Calculated properties

HSE06 hybrid DFT run on diamond cubic Si [Fd3̄m], Mnᵢ-B_Si associate, charge +1, spin 5/2, about C3v symmetry, nucleus: Si with 1 B at 2.09 Å and 3 Si at 2.39 Å, 4.3 Å from the atom with the most spin finished: net unpaired spin inside the atomic Voronoi polyhedron = 0.013 electrons, net s-electron spin within the atom's projector augmented-wave sphere = 0.003 electrons, p-orbital spin population in the atom's PAW sphere = 0.001 electrons, N_d↑ − N_d↓ in the atom's PAW sphere = 0.003 electrons